* silicon carbide [P6₃mc, No. 186], interstitial aluminum at the basal 90° Shockley partial with an carbon core, 4H polytype, Burgers vector 1/3⟨1-100⟩, line along ⟨11-20⟩, glide plane (0001), core structure: glide set, with the double-period reconstruction, one defect per 12.3 Å of line: r2SCAN (remark: not checked against measurements) (+1/-1) transition level above the bulk valence band maximum for the defect at the dislocation core 1.26 eV, bulk defect level (+3/+1) above Ev 1.76 eV
* AlN [P63mc], interstitial Mg at the perfect basal screw dislocation, Burgers vector 1/3⟨11-20⟩, line along ⟨11-20⟩, core structure: shuffle set, in the middle of a six-membered ring, one defect per 12.4 Å of line: HSE06 on r2SCAN geometries (remark: not checked against measurements) bulk defect level (+2/0) above Ev 4.82 eV, bulk defect level (0/-2) above Ev 5.43 eV
* Si [Fd-3m], W on Si's site at the 30° Shockley partial, Burgers vector 1/6⟨112⟩, line along ⟨110⟩, glide plane (111), core structure: glide set, with its core atoms paired along the line, one defect per 15.4 Å of line: r2SCAN (remark: not checked against measurements) (+1/0) transition level above the bulk valence band maximum for the defect at the dislocation core 0.29 eV, (0/-1) transition level above the bulk valence band maximum for the defect at the dislocation core 0.56 eV